HSE06 predicts that FePa<sub>6</sub>Cl<sub>15</sub> (I4/mmm) has a sizes of the largest moments within atomic spheres (Fe) of 1.32 μB and a sizes of the largest moments within atomic spheres (Pa) of 1.04 μB.